With r2SCAN+rVV10, we obtain for LaNiAl2 (space group Cmcm, no. 63) a density of states within about 0.2 eV of the Fermi level of 0.534 states/eV per atom.

Calculations on YTi2Ge2 (space group I4/mmm, no. 139) with PBEsol+DMFT yield a theoretical band gap of 0.00 eV.

With revTPSS, we obtain for ZrRhCuSi2 (space group I-4m2, no. 119) a density of states within about 0.2 eV of the Fermi level of 0.460 states/eV per atom.

With HISS+SOC, we obtain for Ag2Pd2SnSb (space group P4mm, no. 99) a density of states within about 0.2 eV of the Fermi level of 0.312 states/eV per atom.

Calculations on Ag2Cu2TiS4 (space group I-42m) with PBE0 yield a theoretical band gap of 3.26 eV.

With r2SCAN+D3(BJ), we obtain for SiTe2 (space group C2/c, no. 15) a volume of 34.8 Å³ per atom.

With r2SCAN meta-GGA, we obtain for BaCa8As6 (space group R-3, no. 148) (remark: without LO-TO splitting) a top optical phonon of 237 cm⁻¹.

Calculations on ordered CoSi1.5Ge0.5 (space group Pn-3m, no. 224) with DFT-LDA yield a volume of 12.7 Å³ per atom.

With HSE06 hybrid DFT, we obtain for Cu2ZnCl4 (space group P-42m, no. 111) an energy of formation of -0.94 eV per atom.

Calculations on Ba3HgN2O (space group P4/mmm) with OFR2 (remark: doubtful: it includes the strain energy of another functional's geometry) yield an energy of formation of -1.10 eV per atom.

Calculations on BeCd3S4 (space group P-43m, no. 215) ((001) plane strained biaxially by -0.5%) with BLYP+D3(BJ) yield a static permittivity of 9.3.

Calculations on Sc3RuPt2 (space group P4/mmm, no. 123) with r2SCAN meta-GGA yield a volume of 17.1 Å³ per atom.

With MS2, we obtain for K2ZrH6 (space group P-62m, no. 189) a mean electron mass of 1.52 electron masses.

Calculations on ZnCdO4 (space group P21/c) with MACE-MPA-0 (machine-learned potential) yield a shear modulus (Hill average) of 40.21 GPa, a Young's modulus (Hill average) of 109.0 GPa, a highest zone-centre vibration of the computed cell of 750.2 cm⁻¹, an energy of mixing from ZnO2 and CdO2 in the Pa-3 structure of 20.25 meV/atom, a Poisson's ratio (Hill average) of 0.356 and a longitudinal speed of sound in a polycrystal of 5.567 km/s.

With DFT (PBEsol), we obtain for K2SrCd2S4 (space group C2/m, no. 12) a mean electronic relative permittivity of 4.598 and a long-wavelength refractive index (mean over directions) of 2.144.

Calculations on PbHfO3 (space group R3c, no. 161) with DFT (PBEsol) yield a bulk modulus of 127 GPa. In experiments on PbHfO3 (orthorhombic perovskite, Pbam), the bulk modulus is 142 GPa.